Simulation summary

| formula | system | functional | remark | result |
|---|---|---|---|---|
| amorphous SiO2 surface at a coverage of 4.1 OH per nm² | C atom (in C6H20AlN3; bonded to 3 H and N; C-N 1.49 Å; one of 4 alike) of reacted Al(NMe2)3 (turned into C6H20AlN3 (with H2 from the slab, on O)), θ = 0.69 nm⁻² | r²SCAN+rVV10 | one small patch, and a learned potential made the glass; the surface is metastable, as it has a lower form; other products may be lower | bond length C-H 1.09 Å; height above the adsorbate-free surface's top heavy atom -0.9 Å |
| low-density a-InGaZnO4 (ρ = 5.53 g/cm³) | O atom (neighbours Ga at 1.87 Å (which has 4 O), Ga at 2.04 Å (4 O), In at 2.16 Å (4 O); 1.81 Å from the defect) at an O vacancy (charge +2; the missing O was bonded to 3 In and 1 Ga; nearest metals Ga at 2.1 Å, In at 2.3 Å, In at 2.6 Å, In at 2.6 Å and Ga at 3.3 Å) | HSE06 on r²SCAN geometries | such values missed their lab check; a learned potential made the glass; includes a lasting rearrangement of the glass | quadrupole coupling C_Q of ¹⁷O 6.54 MHz; field-gradient asymmetry η 0.41 |